Calculated properties

At the ωB97M-V//ωB97X-D3(BJ) level, the gas-phase ion-pair formation e⁻ + Sb(iPr)Cl2 → SbCl2⁻ + iPr⁺ + e⁻ (remark: not checked against measurements; a ground state's spin is unsure) shows an E_th (thermochemical, 0 K) of 7.63 eV. According to HSE06 on r2SCAN geometries, a Zn atom (bonded to 3 O; to 4 O without the defect; 1.66 Å from the defect) at an O vacancy (charge 0; the missing O was bonded to 1 Ga and 3 Zn; nearest metals Zn at 1.7 Å, Zn at 1.8 Å, Ga at 1.8 Å, Zn at 2.6 Å and In at 3.4 Å) in amorphous InGaZnO4 (remark: such values missed their lab check; a learned potential made the glass) has a ⁶⁷Zn NQCC (C_Q) of 17.3 MHz. According to r2SCAN+rVV10, tricarbonyl(2,3-dimethylbutadiene)ruthenium adsorbed on bare Ru(0001) surface (simulation cell cross-section 1.01 nm²) has a minimum interatomic distance between C of the adsorbed molecule and Ru of the substrate surface of 2.13 Å, a minimum interatomic distance between O of the adsorbed molecule and Ru of the substrate surface of 2.13 Å, a maximum adsorption-induced C–O bond stretching in the molecule of 9 % and a net Bader charge of the adsorbed molecule of -1.48 e. According to RPBE//rev-vdW-DF2, the reaction Co(CH3CH(CH2)CH3)(tmeda)Cl* → Co(tmeda)Cl* + CH3CH(CH2)CH3* on Al/Co-terminated CoAl(110) (tmeda: tetramethylethylenediamine) (remark: this method puts whole depositions too far uphill; a bond is so stretched that an adsorbate may be little more than its pieces) has a ΔE_r (each adsorbed species calculated separately) of -0.63 eV. At the r2SCAN+rVV10 level, one Bi atom on a free-standing trigonal-prismatic (1H) MoTe2 monolayer missing one Te atom from its upper face (remark: not checked against measurements) shows a permeation barrier through the sheet from the upper side, relative to the adsorption site where the atom lands of 5.75 eV and an out-of-plane diffusion barrier across the sheet from the bottom side, from the landing site of 2.49 eV. At the ωB97M-V/SMD//B3LYP-D4 level, the scission by aqueous H2PO4⁻ of the Ti–N bond in a Ti(OH)3-NHTi(OH)3 cluster modeling the oxidized surface of titanium nitride (3 extra explicit H2O, [etchant] = 1 M, incoming ligand coordinates to the metal first) (remark: this method missed its lab check; the metal has fewer neighbors than in many solids, so may react far more easily than its film; the metal may hold too few waters; ωB97M-V's barriers on metals are below measured ones; forms with a further bridge, which can be much lower, were left out) shows a free energy of activation ΔG_act (25 °C, max. rise from reactants or any prior minimum) of 33.9 kJ mol⁻¹ and a log10 k (Eyring, per bond, k in s⁻¹, 25 °C, 1 M etchant) of 6.8. At the r2SCAN on HSE06 geometries level, a Si dopant on a Zr site in monoclinic zirconia (charge +1, spin 1/2, about C1 symmetry, nucleus: Zr with 7 O at 2.08 to 2.19 Å, 2.08 Å from the atom with the most spin) (remark: the isotropic part lacks core polarization; in a test radical the isotropic part was over 25% off the all-electron value) shows a ⁹¹Zr anisotropic hyperfine coupling constant b (A∥ = a + 2b) of 0.45 MHz. At the harmonic transition-state theory on r2SCAN+rVV10//rev-vdW-DF2 level, the reaction HF* → F* + H* on Al-terminated Al3Ta(110) (remark: the same calculation in rev-vdW-DF2 missed its lab check on barriers) shows a log10 of the forward rate constant in s⁻¹ at 200 °C of 11.9, a log10 of the forward rate constant in s⁻¹ at 300 °C of 11.8, a log10 of the forward rate constant in s⁻¹ at 400 °C of 11.8, a log₁₀(k_−1/s⁻¹), reverse step, per site with θ = 1 for each reacting adsorbate, T = 300 °C of 0.7 and a log10 of the reaction probability per incident gas molecule at 300 °C of -0.1. At the rev-vdW-DF2 level, Ru in place of one Pd atom 4.5 Å below the Pd(111) surface (remark: this method missed its lab check on pure metals) shows a substitution energy E_sub (Ru on the Pd site, elemental solid reference states) of 0.50 eV. At the r2SCAN+rVV10 level, the reaction O-H* + AlCl3 → O-AlCl2* + HCl (first ligand exchange) on hydroxylated monoclinic HfO2(-111), with 2.3 terminal OH and 2.3 bridging OH per nm² (1.31 nm² cell) shows a vacuum-aligned highest occupied eigenvalue of the initial slab of -7.02 eV and a lowest unoccupied energy level of the starting slab with respect to vacuum of -2.18 eV. According to ωB97X-D3(BJ), the gas-phase reaction Hf(CH3O)(MeCp)2(CH3) + Si(NH2)4 → Hf(NHSi(NH2)3)(CH3O)(MeCp)2 + CH4 (second reactant: a molecular model of an amino group; surface modeled: silicon nitride) has a reaction entropy ΔS_r (298 K, 1 bar) of -37.9 J/(mol K) and a ZPE contribution to the enthalpy of reaction of -1.8 kJ mol⁻¹. According to PBE0-D3(BJ)/SMD//B3LYP-D4 with no outer waters, the aqueous ligand substitution [NbO(OH)4(H2O)]⁻ + H2O2 → [NbO(O2)(OH)2(H2O)2]⁻ + H2O (ligand, in any protonation state: peroxide) (remark: not checked against measurements, and ωB97M-V/SMD's mean absolute error on binding constants is 8.1 log units) has a decimal logarithm of the equilibrium constant K at 25 °C of 5.6.